First-principles data

compound  case  functional  remark  result
two-atom system of uncharged N and Co in free space  lowest electronic state found, classical scattering by the repulsive part of the potential, by centre-of-mass energy  scalar-relativistic MP2  not checked against measurements; far from CCSD(T), as second order isn't enough  σ<sub>m</sub> at 100 eV 1.83 Å²; σ<sub>m</sub> at 300 eV 1.10 Å²
two-atom system of uncharged Mg and Zr in free space  lowest electronic state found, classical scattering by the repulsive part of the potential, by centre-of-mass energy  scalar-relativistic r2SCAN  not checked against measurements  σ<sub>m</sub> at 100 eV 3.72 Å²; σ<sub>m</sub> at 300 eV 2.04 Å²; σ<sub>m</sub> at 1000 eV 0.993 Å²; σ<sub>m</sub> at 3000 eV 0.462 Å²
two-atom system of uncharged O and Te in free space  lowest electronic state found, classical scattering by the repulsive part of the potential, by centre-of-mass energy  scalar-relativistic LDA  not checked against measurements  σ<sub>m</sub> at 100 eV 3.10 Å²; σ<sub>m</sub> at 300 eV 1.85 Å²; σ<sub>m</sub> at 1000 eV 0.907 Å²; σ<sub>m</sub> at 3000 eV 0.414 Å²
two-atom system of uncharged Ir and Bi in free space  lowest electronic state found, classical scattering by the repulsive part of the potential, by centre-of-mass energy  scalar-relativistic r2SCAN  not checked against measurements  σ<sub>m</sub> at 100 eV 6.11 Å²; σ<sub>m</sub> at 300 eV 4.09 Å²; σ<sub>m</sub> at 1000 eV 2.41 Å²; σ<sub>m</sub> at 3000 eV 1.39 Å²
two-atom system of uncharged He and Cd in free space  lowest electronic state found, classical scattering by the repulsive part of the potential, by centre-of-mass energy  scalar-relativistic ωB97M-V  not checked against measurements  σ<sub>m</sub> at 100 eV 1.68 Å²; σ<sub>m</sub> at 300 eV 0.831 Å²; σ<sub>m</sub> at 1000 eV 0.347 Å²; σ<sub>m</sub> at 3000 eV 0.127 Å²
two-atom system of uncharged P and Cd in free space  lowest electronic state found, classical scattering by the repulsive part of the potential, by centre-of-mass energy  scalar-relativistic r2SCAN  not checked against measurements  σ<sub>m</sub> at 100 eV 3.81 Å²; σ<sub>m</sub> at 300 eV 2.35 Å²; σ<sub>m</sub> at 1000 eV 1.23 Å²; σ<sub>m</sub> at 3000 eV 0.591 Å²
two-atom system of uncharged Fe and Rh in free space  lowest electronic state found, classical scattering by the repulsive part of the potential, by centre-of-mass energy  scalar-relativistic MP2  not checked against measurements; less sure, as one determinant describes the pair poorly; far from CCSD(T), as second order isn't enough  σ<sub>m</sub> at 100 eV 3.62 Å²; σ<sub>m</sub> at 300 eV 2.39 Å²; σ<sub>m</sub> at 1000 eV 1.37 Å²; σ<sub>m</sub> at 3000 eV 0.738 Å²
two-atom system of uncharged Ar and I in free space  lowest electronic state found, classical scattering by the repulsive part of the potential, by centre-of-mass energy  scalar-relativistic PBE0  not checked against measurements  σ<sub>m</sub> at 100 eV 4.95 Å²; σ<sub>m</sub> at 300 eV 2.90 Å²; σ<sub>m</sub> at 1000 eV 1.43 Å²; σ<sub>m</sub> at 3000 eV 0.693 Å²
two-atom system of uncharged Y and Ir in free space  lowest electronic state found, classical scattering by the repulsive part of the potential, by centre-of-mass energy  scalar-relativistic CCSD(T)  not checked against measurements; less sure, as one determinant describes the pair poorly  σ<sub>m</sub> at 1000 eV 1.93 Å²
two-atom system of uncharged H and Ca in free space  lowest electronic state found, classical scattering by the repulsive part of the potential, by centre-of-mass energy  scalar-relativistic CCSD(T)  not checked against measurements; less sure, as one determinant describes the pair poorly  σ<sub>m</sub> at 100 eV 0.839 Å²; σ<sub>m</sub> at 300 eV 0.353 Å²; σ<sub>m</sub> at 1000 eV 0.102 Å²; σ<sub>m</sub> at 3000 eV 0.0267 Å²
an isolated pair of neutral S and Co atoms  lowest electronic state found, classical scattering by the repulsive part of the potential, by centre-of-mass energy  scalar-relativistic MP2  not checked against measurements; less sure, as one determinant describes the pair poorly; far from CCSD(T), as second order isn't enough  σ<sub>m</sub> at 3000 eV 0.427 Å²
two-atom system of uncharged Li and Fe in free space  lowest electronic state found, classical scattering by the repulsive part of the potential, by centre-of-mass energy  scalar-relativistic r2SCAN  not checked against measurements  σ<sub>m</sub> at 100 eV 1.45 Å²; σ<sub>m</sub> at 300 eV 0.729 Å²; σ<sub>m</sub> at 1000 eV 0.298 Å²; σ<sub>m</sub> at 3000 eV 0.113 Å²